{"compound": "nickel indium germanide Ni4InGe", "space_group": "P-6m2", "method": "DFT-PBEsol", "density of electronic states g(E) within roughly 0.2 eV on either side of the Fermi level [states/eV per atom]": 0.588}
{"compound": "barium strontium zirconium oxide BaSrZr2O6", "space_group": "Amm2", "method": "HSE06@PBE", "calculated band-gap energy [eV]": 5.16}